First-principles data

Cu2Ga3 [P-3m1, trigonal], lattice fixed to that of Cu2Al3
functional: r2SCAN+SOC
mean density of states in a window of roughly ±0.2 eV centred on E_F: 0.336 states/eV per atom

Mo2RhAg [Pmmm, orthorhombic], lattice fixed to that of Mo2RhNi
functional: r2SCAN
mean density of states in a window of roughly ±0.2 eV centred on E_F: 0.699 states/eV per atom
mean Fermi velocity ⟨v_F⟩: 4.423 10⁵ m/s

ZrCuSn [P6_3mc, hexagonal]
functional: r2SCAN
mean density of states in a window of roughly ±0.2 eV centred on E_F: 0.349 states/eV per atom
Drude ħω_p (rms average over x, y and z): 2.856 eV
in-plane Drude plasma frequency: 1.816 eV
ħω_p,c: 4.228 eV
direction-averaged resistivity scaling figure of merit (ρ_0λ): 24.73 10⁻¹⁶ Ω m²
basal-plane ρλ: 57.60 10⁻¹⁶ Ω m²

Y2Ni2Te [P-6m2, hexagonal], (0001) biaxial strain, ε = +2%
functional: HSE06
mean density of states in a window of roughly ±0.2 eV centred on E_F: 0.576 states/eV per atom
strain energy E_s: 6.762 meV atom⁻¹
mean biaxial stress (tension positive): 2.804 GPa

WTi5 [R32], on the lattice of WAl5
functional: PBEsol+SOC
mean density of states in a window of roughly ±0.2 eV centred on E_F: 1.230 states/eV per atom

CoNiCuAl3 [P3m1], +0.8% biaxial strain in the (11-20) plane
functional: MS-PBEl
mean density of states in a window of roughly ±0.2 eV centred on E_F: 0.409 states/eV per atom

La6LuScO2 [Fm-3m, cubic], (001) biaxial strain, ε = +1%
functional: rMS-RPBEl
mean density of states in a window of roughly ±0.2 eV centred on E_F: 0.860 states/eV per atom
strain energy E_s: 1.114 meV atom⁻¹
mean biaxial stress (tension positive): 0.810 GPa

WVSi2 [P4mm, tetragonal]
functional: LDA
mean density of states in a window of roughly ±0.2 eV centred on E_F: 0.514 states/eV per atom
mean Fermi velocity ⟨v_F⟩: 3.471 10⁵ m/s